First-principles data

RhAg₃Cu₄ (space group I4/mmm) by PBEsol → density of states N(E) averaged over approximately EF ± 0.2 eV 0.326 states/eV per atom, Voigt–Reuss–Hill shear modulus 41.73 GPa, modulus of elasticity (Hill average) 114.9 GPa, C11 230.7 GPa, C12 88.71 GPa, C13 151.5 GPa